compound  system  method  remark  result
Si nitride Si-N bond cleavage by HF + H$_3$O⁺ (SiF$_3$-NHSiH$_3$ cluster, water as solvent)  3 extra explicit H2O, [preassociated etchant] = 1 M, associative mechanism  DLPNO-CCSD(T)/CBS//B3LYP-D4 plus ωB97M-V/SMD solvation  this method missed its lab check; the change with temperature is unreliable; rough, as its top isn't a saddle; ωB97M-V's Si-N barriers are far below those from measured etch rates  per-bond log10 TST rate (rate in s⁻¹) for 1 M preassociated etchant at T = 80 °C 5.6
aqueous cleavage of the Ge-Ge bond of GeH2(GeH3)-GeH3 (a cluster model of germanium) by water (helped by ethylenediamine)  3 additional explicit water molecules, 1 M etchant, direct pathway without adduct formation  r²SCAN-D4/SMD//B3LYP-D4  this method missed its lab check; the change with temperature is unreliable; ωB97M-V's barriers for Ge and SiGe are far above those from measured etch rates  log10 k (Eyring, per bond, k in s⁻¹, 80 °C, 1 M etchant) -6.2
aqueous cleavage of the Sn-O bond of Sn(CH3)(OH)2-OSn(OH)2CH3 (a cluster model of a tin-oxo resist) by oxalic acid  3 additional explicit water molecules, 1 M etchant, pathway in which the metal first binds the incoming group  PBE0-D3(BJ)/SMD//B3LYP-D4  this method missed its lab check; the change with temperature is unreliable; the metal has fewer neighbors than in many solids, so may react far more easily than its film; the metal may hold too few waters; ωB97M-V's barriers on metals are below measured ones; forms with a further bridge, which can be much lower, were left out  log10 k (Eyring, per bond, k in s⁻¹, 80 °C, 1 M etchant) 7.6
aqueous cleavage of the Ti-N bond of Ti(OH)3-NHTi(OH)3 (a cluster model of the oxidised surface of a nitride of Ti) by acetic acid  3 additional explicit water molecules, 1 M etchant, pathway in which the metal first binds the incoming group  ωB97M-V/C-PCM//B3LYP-D4  this method missed its lab check; the change with temperature is unreliable; a lower path may exist; the metal has fewer neighbors than in many solids, so may react far more easily than its film; the metal may hold too few waters; ωB97M-V's barriers on metals are below measured ones; forms with a further bridge, which can be much lower, were left out  log10 k (Eyring, per bond, k in s⁻¹, 80 °C, 1 M etchant) 10.5